cyclo[C(CH2CH3)CH2CH2CH2CH2] adsorbed on Ni/Si-terminated NiSi(010) (axes b < a < c) | rev-vdW-DF2 | shortest C–Si bond length between adsorbate and surface 1.96 Å | d_max(C-C) within the adsorbate 1.57 Å
HCHO(ads) on Si-terminated WSi2(112), tetragonal phase | rev-vdW-DF2 | shortest C–Si bond length between adsorbate and surface 1.94 Å | shortest O–Si bond length between adsorbate and surface 1.70 Å | carbon–hydrogen bond length in the adsorbate 1.10 Å | carbon–oxygen bond length in the adsorbate 1.45 Å